Simulation summary

formula  symmetry  case  functional  remark  energy of formation [eV]
Y4BiAs2Se  P2/m  neutral As vacancy (site 2 of 2), 32-atom cell, from the pure elements  HSE06  doubtful: it includes the strain energy of another functional's geometry  4.34
monoclinic Ga₂AlNP₂  Cm, no. 8  neutral Ga antisite on the Al site (next to 1 N), 36-atom cell, from the pure elements  rev-vdW-DF2  doubtful: it includes the strain energy of another functional's geometry  0.61
SnSi3  P-4m2  neutral Si vacancy (site 1 of 5), 24-atom cell, Sn-rich  PET-OMat-S (machine-learned potential)  -  2.08
tetragonal Ca₂Ni₃P₄  P4̄m2, no. 115  neutral Ni vacancy defect (site 2 of 3), 36-atom cell, from the pure elements  r2SCAN  -  1.20
rhombohedral Nb₂VWC₃  R3m, no. 160  neutral C vacancy defect (site 3 of 3), 28-atom cell, from the pure elements  N12  doubtful: it includes the strain energy of another functional's geometry  2.69
MgCoF5  C2/c  neutral Co vacancy, 28-atom cell, from the pure elements  PBEsol  not the ground state  7.74
hexagonal Nb₄B₂SnS  P6̄m2, no. 187  neutral S vacancy defect, 32-atom cell, from the pure elements  BEEF-vdW  doubtful: it includes the strain energy of another functional's geometry  3.57
trigonal Ca₃Cu₂Mn₂Sb₄  P3̄m1, no. 164  neutral Sb antisite on the Ca site (9-fold site), 33-atom cell, from the pure elements  r2SCAN  doubtful: it includes the strain energy of another functional's geometry  3.99
monoclinic GaAl₂P₂As  Cm, no. 8  neutral P vacancy defect (next to 3 Al and 1 Ga), 36-atom cell, from the pure elements  revTPSS  doubtful: it includes the strain energy of another functional's geometry  4.09
monoclinic Sr₂CaSnTe₄  P2/m, no. 10  neutral Ca vacancy defect, 32-atom cell, from the pure elements  r²SCAN+rVV10  -  5.77
rhombohedral LaRuPd₂Al₄  R3̄m, no. 166  neutral Al antisite on the La site, 32-atom cell, from the pure elements  HSE06  doubtful: it includes the strain energy of another functional's geometry  3.35
tetragonal TiVGe  I4/mmm, no. 139  neutral interstitial N, 30-atom cell, from the pure elements  r2SCAN  -  -2.40